DFT results

We ran DD-PBE0 on HSE06 geometries on the V_Si–C_Si center in diamond cubic Si (Fd-3m, no. 227) (charge -1, spin 1/2, about Cs symmetry, nucleus: Si with 4 Si at 2.35 to 2.36 Å, 5.88 Å from the atom with the most spin) and found that its ∫(ρ↑ − ρ↓) dV over the atom's Voronoi cell is 0.016 electrons.
We ran r²SCAN molecular dynamics on one impact of a neutral 5 eV O atom on bare monoclinic HfO2(-111) (incident along the normal, aimed at a point 0.1 Å from the highest Hf atom, on a line that passes 1.69 Å from O at the top and 0.10 Å from Hf 0.9 Å below the top, slab at 0 K, depths below the host's highest atom, negative above it) (remark: one trajectory, not a mean) and found that its distance from the projectile to the nearest atom at 55 fs is 1.41 Å, its distance from the projectile to the nearest atom at 66.8 fs is 1.70 Å, its distance from the projectile to the nearest atom at 80 fs is 2.37 Å and its distance from the projectile to the nearest atom at 93 fs is 3.30 Å.
We ran HSE06 on oxygen vacancy near the a-Al2O3/a-InGaZn4O7 interface (at a depth of 5.2 Å in amorphous Al2O3 from interface 1) (remark: one site in one model; one charge is only metastable; a nearby site is lower; a lower state of another sort isn't counted; includes a wider rearrangement of the stack; a lower structure may be missing; this method missed its lab check) and found that its ε(+2/0) − E_VBM, a-InGaZn4O7 is 3.90 eV.
When monoclinic (P21/c) HfO2 with Si on 3.12% of the cation sites (stress-free, one quasi-random Hf31SiO64 cell) is calculated with r²SCAN+rVV10 (remark: not checked against measurements), the mean high-frequency relative permittivity is 4.54.
When Mg-doped anatase TiO2 with 1 Mg substituting for Ti and 1 oxygen vacancy per 12 formula units (most stable configuration found, fully relaxed cell, P1 symmetry, ideal anatase axes with a ≤ b) is calculated with PBEsol (remark: not checked against measurements), the a-axis lattice constant is 3.737 Å, the cell parameter along the b axis is 3.822 Å, the lattice parameter c is 9.755 Å, the formula unit volume V_fu is 34.82 Å3 and the maximum absolute deviation of the lattice angles α, β, γ from 90° is 0.5 °.
When Sn substituting for Mo adjacent to V_S in free-standing monolayer 2H-MoS2 is calculated with r²SCAN+rVV10+SOC (remark: such values missed their lab check), the (−1/−2) defect level above the top of the valence band is 1.94 eV, the (−1/−2) defect level below the bottom of the conduction band is -0.21 eV and the (-1/-2) transition level referenced to vacuum is -4.19 eV.
When Si (Fd-3m) doped with 0.781 at.% substitutional Sb (3.9×10²⁰ cm⁻³) (periodically repeated neutral dopants, lattice constants fixed at the undoped r2SCAN values, no SOC) is calculated with TASK on r²SCAN geometries (remark: not checked against measurements), the valence-band shift ΔE_v relative to the undoped crystal, aligned at the host cores is -0.022 eV, the VBM spectral weight is 100 %, the antimony character of the valence band edge is 1.4 %, the ΔE_C on doping (host-core aligned) is -0.042 eV, the retained spectral weight at the conduction band minimum (CBM) is 98 % and the fraction of the conduction band edge state on antimony is 2.9 %.
We ran r2SCAN on an In atom (neighbours O at 2.04, 2.06, 2.09, 2.21 and 2.42 Å; nearest metal Zn at 3.10 Å; 2.66 Å from the defect) at interstitial H (charge 0; as H on metal; nearest metals Zn at 1.7 Å, Zn at 2.3 Å, In at 2.7 Å, Ga at 2.7 Å and Zn at 3.0 Å) in amorphous In-Ga-Zn oxide (In:Ga:Zn = 1:1:2) (remark: a learned potential made the glass; this form is never the stable one in HSE06) and found that its s-like net spin within the atom's PAW radius is -0.003 electrons, its p-projected spin density integrated over the atomic PAW sphere is -0.003 electrons and its spin-up minus spin-down d occupation in the atom's PAW sphere is 0.001 electrons.
We ran PBEsol on HSE06 geometries on B on Si's site next to Mg on Si's site in α-quartz SiO2 (P3221) (charge 0, spin 1/2, about C1 symmetry, nucleus: Si with 4 O at 1.57 to 1.66 Å, 4.27 Å from the atom with the most spin) (remark: the isotropic part lacks core polarization) and found that its isotropic HFCC of ²⁹Si is -1.20 MHz and its anisotropic ²⁹Si hyperfine constant b (A∥ = a + 2b) is -0.30 MHz.
When C_O in rutile SnO2 (P4_2/mnm, no. 136) (charge state +4, off-site C (interstitial–vacancy-like), free-carrier scattering neglected, directionally averaged) is calculated with r²SCAN + T-matrix and Boltzmann transport (remark: this method missed its lab check on dopants that give free carriers; the defect's scattering is probably a little low), the critical defect density n_c for a 10% loss of lattice thermal conductivity (LTC) at 300 K is 4.1e+18 per cm³ and the critical defect density n_c for a 50% loss of lattice thermal conductivity (LTC) at 300 K is 5.6e+19 per cm³.
We ran r2SCAN on the H_i–Mg_Si center in 4H-SiC (4H polytype, charge -1, Cs symmetry, atom: the defect's H, with 1 C and 1 Mg as neighbours) and found that its highest single-atom vibrational wavenumber with all other atoms frozen is 3033 cm⁻¹, its Einstein-oscillator wavenumber ν̃_E for one atom vibrating along its second-stiffest axis in an otherwise rigid lattice is 1179 cm⁻¹ and its Einstein wavenumber along the softest principal axis (all other atoms fixed) is 682 cm⁻¹.
We ran rev-vdW-DF2 on a 3-atom Ag cluster on bare α-Al2O3(0001) (lowest form found, unreacted with the surface) (remark: the same calculation in r2SCAN+rVV10 missed its lab check; the flat form isn't level) and found that its energy per atom to break the cluster up completely into isolated adatoms on the surface is 0.92 eV, its ΔE for detaching one adatom to infinite separation on the surface is 0.82 eV, its energy per atom above the bulk-metal reference is 1.19 eV and its E_bind per atom, free-atom reference (positive = stable) is 1.57 eV.
When acetylacetonate release RuO(acac)* → RuO* + acac* on ruthenium (0001) (acac: acetylacetonate) is calculated with harmonic transition-state theory on r²SCAN+rVV10//rev-vdW-DF2 (remark: the same calculation in rev-vdW-DF2 missed its lab check on barriers; close to its periodic image, so may depend on the cell's size; the barrier may be too low, as DFT didn't follow the whole path), the log10 k_fwd (s⁻¹) at 200 °C is 5.9, the log10 k_fwd (s⁻¹) at 300 °C is 7.2, the log10 k_fwd (s⁻¹) at 400 °C is 8.1 and the log10 of the backward rate constant in site⁻¹ s⁻¹ at 300 °C and unit coverages is 8.2.
We ran r2SCAN on a Ga atom (bonded to 4 O; to 5 O without the defect; 2.29 Å from the defect) at an O vacancy holding one H (charge +1; as H on metal; the missing O was bonded to 1 In, 1 Ga and 1 Zn; nearest metals In at 1.9 Å, Ga at 2.3 Å, Zn at 2.4 Å, In at 2.8 Å and In at 3.4 Å) in InGaZnO4 (amorphous) (remark: not checked against measurements; a learned potential made the glass; without the cell's charged background, about 0.2 eV higher per unit of positive charge; with the core hole its sign may differ) and found that its initial-state Ga 1s core-level binding energy shift relative to the Ga average in the defect-free film is 0.46 eV and its Ga 1s binding energy shift without final-state effects, relative to the same atom in the absence of the defect is 0.36 eV.
When a two-dimensional NbOCl2 monolayer with the NbOI2-type lattice (structural relaxation initialized in a polar state) is calculated with HSE06 on r²SCAN+rVV10 geometries (remark: not checked against measurements), the in-plane 2D polarization is 140 pC/m and the cation effective charge over the full polar displacement is 9.6 e.
We ran r2SCAN on a Ga atom (bonded to 4 O; to 5 O without the defect; 3.52 Å from the defect) at an O vacancy (charge 0; the missing O was bonded to 2 Ga; nearest metals Ga at 1.3 Å, Ga at 1.6 Å, Ga at 3.0 Å, Ga at 3.5 Å and Ga at 3.7 Å) in Ga2O3 (amorphous) (remark: such values missed their lab check; a learned potential made the glass; includes a lasting rearrangement of the glass) and found that its ⁷¹Ga QCC (C_Q) is 16.1 MHz and its electric field gradient asymmetry parameter is 0.13.
We ran transition-state theory on rev-vdW-DF2//r²SCAN+rVV10 on bis(cyclopentadienyl)dihydridomolybdenum adsorbed on a full inhibitor layer of (dimethylamino)trimethylsilane (bound by SiMe3(NMe2) → SiC5H14N* + ½ H2; 2.0 per nm²) on clean W(110) (1.48 nm² surface unit cell, gas-phase pressure of 10 Pa) (remark: not checked against measurements; with estimated vibrations) and found that its log10(θ) at adsorption-desorption equilibrium for the intact molecule, 250 °C, reactions ignored is -8.5.
We ran ωB97M-V//ωB97X-D3(BJ) on the gas-phase dissociative ionization e⁻ + Hf(OMe)4(AsH3) → Hf(OMe)4⁺ + AsH3 + 2 e⁻ (remark: not checked against measurements) and found that its minimum energy thermochemically required for the reaction at 0 K is 9.19 eV.
When cyclo[CH(CH3)CH2CH2CH2CH2] adsorbed on Hf/N-terminated HfN(100) is calculated with optB88-vdW//rev-vdW-DF2 (remark: the same calculation in rev-vdW-DF2 missed its lab check; the program warned about an electronic state), the energy of adsorption (negative = exothermic) is -0.71 eV and the E_form using CH4 gas and H2 gas as references is 3.31 eV.
We ran scalar-relativistic Hartree-Fock on an isolated pair of neutral B and V atoms (lowest electronic state found, spin-unrestricted) (remark: unlike r2SCAN's) and found that its 2M_S at R = 0.1 Å is 0.00, its 2M_S at R = 0.125 Å is 2, its 2M_S at R = 0.15 Å is 2, its 2M_S at R = 0.2 Å is 2, its 2M_S at R = 0.25 Å is 2 and its 2M_S at R = 0.3 Å is 2.
When one Ne atom on free-standing graphene with a ten-atom hole (two fused rings) whose 8 rim atoms each carry one H is calculated with HSE06-D3(BJ) on r²SCAN+rVV10 geometries (remark: r2SCAN+rVV10 missed its lab check on the few such cases measured), the adsorption energy at the physisorption minimum (negative for binding) is -0.041 eV.
When an F atom (bonded to Ir of the surface; one of 2 alike) of reacted XeF2 (split into Xe (on Ir) and 2 × F (on Ir)) on Ir(111), with a quarter layer of O in fcc hollows (2×2) (coverage 0.98 per nm²) is calculated with r²SCAN+rVV10 (remark: other products may be lower), the fluorine–iridium bond distance to the surface is 1.94 Å and the vertical distance above the highest heavy atom of the adsorbate-free surface is 0.7 Å.
We ran CCSD(T)//ωB97X-D3(BJ) on the gas-phase dissociation SiFClI2 → SiClI2 + F (remark: not checked against measurements) and found that its bond dissociation energy at 0 K is 6.33 eV.
When a free-standing (011) film of 8 cation layers cut from polar orthorhombic (Pca21) ZrO2 (polar axis c, with 3 HF taken up on each face per 38 Å² cell) is calculated with LDA on r²SCAN+rVV10 geometries (remark: not checked against measurements; includes the effect of the field from its faces' net charge; rough, as the bare film leaves this phase), the binding energy per adsorbed HF relative to the pristine film (negative for favorable binding) is -1.868 eV.
We ran rev-vdW-DF2//r²SCAN+rVV10 on the reaction SiHCl3(g) → SiCl3* + H* (dissociative adsorption) at the two atoms of one dimer (bare Ge and bare Ge) on clean Ge(001)-2×1 (2.56 nm² cell) (remark: not checked against measurements) and found that its adsorption energy before reaction (negative if bound) is -0.41 eV and its reaction energy from separated reactants to product is -1.42 eV.
We ran PBEsol + Landauer transport on Cu_Al substitution at the Σ3 (111)[1-10] STGB in CsCl-type RuAl (segregant areal density 1.62 nm^-2) (remark: the same calculation in r2SCAN missed its lab check on pure metals' clean boundaries; may not be converged) and found that its segregation-induced change in GB specific resistance is -0.14 fΩ m², its specific resistance is 1.36 fΩ m², its mean electron reflection probability is 65.3 % and its conductance per area from the Landauer formula is 0.4807 ×10¹⁵ S/m².
We ran LAK + Landauer transport on the Σ3 [1-10] (77-5)/(-1 -1 11) asymmetric tilt boundary in fcc aluminum (remark: the same calculation in r2SCAN missed its lab check) and found that its specific resistance is 0.239 fΩ m², its ⟨R⟩ for electrons impinging from the (77-5) grain is 23.3 %, its ⟨R⟩ for electrons impinging from the (-1 -1 11) grain is 26.8 % and its conductance per area from the Landauer formula is 1.048 ×10¹⁵ S/m².
When an O atom (bonded to Os; one of 4 alike) of gaseous osmium tetroxide (OsO4) (isolated gas-phase molecule) is calculated with r²SCAN ΔSCF on r²SCAN+rVV10 geometries (remark: its lab check passed, but lacked some of these elements), the O 1s XPS binding energy on the vacuum scale with single-line experimental calibration is 539.39 eV, the O 1s chemical shift referenced to the oxygen atom bonded to 2 H in the free H2O molecule is -0.51 eV, the O 1s initial-state shift vs. O bound to 2 H in H2O(g) is 2.43 eV and the final-state term of ΔBE(O 1s) vs. gas-phase H2O (reference O bonded to 2 H) is -2.94 eV.
When an O atom (bonded to 1 In and 2 Ga at 1.86 to 2.15 Å) in amorphous multicomponent oxide with In, Ga and Zn cations in a mole ratio of 1:3:2 (pristine, quenched model 1) is calculated with r²SCAN with semicore states (remark: such values missed their lab check; a learned potential made the glass), the C_Q(¹⁷O) is 5.81 MHz.
We ran B3LYP-D4/C-PCM with 12 explicit outer waters on [CuF2(H2O)2]⁻(aq) (singlet, tetrahedral structure) and found that its average first-shell Cu–F distance is 2.276 Å, its mean Cu–O(water) bond distance is 2.066 Å, its number of H-bonds donated by the solute to the outer waters is 4 and its number of hydrogen bonds accepted from outer-sphere water molecules is 8.
When the aqueous equilibrium [TaF4(OH)2]⁻ ⇌ [TaOF4(OH)]²⁻ + H⁺ is calculated with LC-ωPBE-D3(BJ)/SMD//B3LYP-D4 with no outer waters and a literature proton hydration energy (remark: the same calculation in ωB97M-V/SMD missed its lab check; the method's mean absolute error on like measurements is 4.1 log units), the −log K_a at 25 °C is 11.7.
When the gas-phase protolysis SiH3N(CH3)2 + N2H4 → SiH2(N(CH3)2)(NHNH2) + H2 is calculated with transition-state theory with Eckart tunneling on ωB97M-V//ωB97X-D3(BJ) (remark: this method missed its lab check on rates), the log10 P_rxn (per collision, T = 100 °C, high-pressure limit) is -23.7, the log10 P_rxn (per collision, T = 200 °C, high-pressure limit) is -20.1, the log10 P_rxn (per collision, T = 300 °C, high-pressure limit) is -17.6 and the log10 P_rxn (per collision, T = 400 °C, high-pressure limit) is -15.8.